Calculated properties

Within DFT (PBEsol), Vac_Zn× in WPd₆Zn (space group P4/mmm) (32-atom cell, μi = μi(pure element)) is found to have a formation energy of 2.3 eV. Hf_Y in tetragonal yttrium disilicide (1-in-10 replacement) was studied in MS1, where its DOS within ~0.4 eV of EF equals 0.368 states/eV per atom. InSbSnS (space group R3m) was studied in r2SCAN meta-GGA, where its formation energy equals -0.3 eV atom⁻¹. Within r2SCAN meta-GGA, a NiAsO₄(100) slab (space group I4₁md) (9.3 Å slab) is found to have a mean nearest-neighbour (NN) spacing of 1.805 Å, a separation of the film's two opposite outermost atomic planes of 8.733 Å and a shortest interatomic distance d_min of 1.731 Å.